Computed values

crystal & space group & functional & result \\
\hline
NiGdLiGe & No. 216 & r2SCAN meta-GGA & first-neighbor distance r(Gd–Ni) 2.73 Å; first-neighbor distance r(Li–Gd) 2.73 Å; first-neighbor distance r(Ni–Ge) 2.73 Å \\
Al₂AgOCl₅ & Pbca, #61 & r2SCAN meta-GGA & enthalpy of formation -1.8 eV/atom \\
C4H7Al3FN2O12P3 & P-1 & r2SCAN+rVV10 & first-neighbor distance r(N–H) 1.04 Å; first-neighbor distance r(C–H) 1.08 Å; first-neighbor distance r(C–N) 1.33 Å; first-neighbor distance r(P–O) 1.50 Å; first-neighbor distance r(Al–O) 1.72 Å; first-neighbor distance r(Al–F) 1.86 Å \\
BiMg & No. 12 & r2SCAN+rVV10 & DOS at E$_{F}$ 0.29 per eV per atom \\
AuRh$_{2}$Ta & No. 59 & r2SCAN meta-GGA & interband contribution to ε$_{2}$ at 3 eV 24; interband contribution to ε$_{2}$ at 5 eV 11 \\
La3MnAl3Si2 & P-62m & r2SCAN meta-GGA & average Bader volume of La 22.6 Å^3; average Bader volume of Mn 20.6 Å^3; average Bader volume of Al 18.3 Å^3; average Bader volume of Si 28.8 Å^3 \\
TiCuIn2 & P4/mmm & r2SCAN meta-GGA & DOS at E$_{F}$ 0.41 per eV per atom \\
Nb$_{3}$CuRbCl$_{9}$ & No. 2 & r2SCAN meta-GGA & elastic stiffness C44 15.4 GPa; elastic stiffness C55 12.6 GPa; elastic stiffness C66 12.3 GPa; elastic stiffness C14 1.4 GPa; elastic stiffness C15 4.9 GPa; elastic stiffness C16 1.6 GPa \\